At the LDA level, BiCsS2 (R3m) shows a Debye temperature from elastic constants of 216.2 K.
At the r²SCAN level, PdSr5 (P4/mmm) shows an average volume per atom of 44.3 A^3/atom.
According to PBEsol, CaRhFeAsP (Imm2) (+2.25% shear strain between [010] and [001]) (remark: doubtful: it relaxed to a cell whose proportions differ from the given one's by over 8%) has a calculated E_g of 0.00 eV.
At the PET-OMat-S (machine-learned potential) level, Mo2W2Nb3 (R-3m) shows a Hill-averaged shear modulus G_H of 76.56 GPa, a VRH Young's modulus of 206.7 GPa, a C11 of 326.4 GPa, a C12 of 176.3 GPa, a C13 of 185.7 GPa and a C33 of 315.8 GPa.
At the HSE06 level, Ga2CdZn3N2O4 (P1) (uniaxial strain ε = -1.5% along [100]) shows a calculated E_g of 2.21 eV.
According to MACE-MPA-0 (machine-learned potential), Zr6OsNi (I4/mmm) has a Hill-averaged shear modulus G_H of 39.66 GPa, a VRH Young's modulus of 107.4 GPa, a C11 of 162.4 GPa, a C12 of 107.3 GPa, a C13 of 103.2 GPa and a C33 of 152.0 GPa.
According to r²SCAN, NiPd2RuSi4 (Pm) (uniaxial strain ε = -0.5% along [010]) has an average volume per atom of 13.7 A^3/atom.
At the PET-OMat-S (machine-learned potential) level, Ru2Cr (C2/m) shows a lowest optical phonon frequency at Γ (imaginary shown as negative) of 117.2 cm-1.
According to r²SCAN, RbCsTeSe (P3m1) has an electron effective mass of 0.34 mₑ.
According to SevenNet-0 (machine-learned potential), RuFeV2Ta4 (P4/mmm) has a formation energy from the elements of -0.23 eV per atom.
According to HSE06, GaZnNO (Pca21) (remark: doubtful) has a power reflection coefficient at 589 nm of 13.31 % and a k (589 nm) of 0.000.
At the MS0 level, Fe3Pd5 (P4/mmm) shows a net magnetic moment μ of 1.39 μ_B/atom.
At the PBEsol level, RuPt (P4/mmm) (+1.12% shear strain between [001] and [100]) shows a lowest optical phonon frequency at Γ (imaginary shown as negative) of 163.0 cm-1.
At the BLYP level, MoAl6O12 (R-3) shows a calculated E_g of 2.59 eV.
At the r²SCAN level, NbCa2N3 (C2/c) (-2% (010) biaxial strain) shows a harmonic mean of the directional hole effective masses of 1.715 mₑ, an E_strained − E_unstrained of 7.086 meV per atom and an average in-plane stress (tensile positive) of -3.404 GPa.
According to PBEsol, SnFe4C2Se (P-6m2) has a net magnetic moment μ of 0.47 μ_B/atom.